Calculated properties

| compound | case | functional | remark | formal charge state of the defect at the electrode's E<sub>F</sub> [e] | defect-to-electrode electron transfer (Bader charge analysis) | Bader charge of the F atom [e] |
|---|---|---|---|---|---|---|
| F interstitial in an Ru(0001)/amorphous Al<sub>2</sub>O<sub>3</sub>/Ru(0001) stack | 8.2 Å off the electrode's outermost plane at interface 1, located in a-Al<sub>2</sub>O<sub>3</sub>, 10.5×10¹³ per cm² | LAK | one site in one model | -1 | -0.31 | -0.93 |